First-principles data

Compound	Symmetry	Method	Magnetic moment [μB/atom]
Cs4S5	Cm	r²SCAN+rVV10	0.00
LaH2	P3m1	r²SCAN+rVV10	0.05
tetragonal BiOBr	P4/nmm	HSE06+D3	0.00
NbBrCl	R-3	HSE06+D3	0.11
BaYSnS	Cmcm	r2SCAN meta-GGA	0.00
CaSn2N2	P-3m1	r²SCAN+rVV10	0.00
RbPb2Cl5	I4/mcm	r²SCAN+rVV10	0.00
CsZnF3	P6_3/mmc	r2SCAN meta-GGA	0.00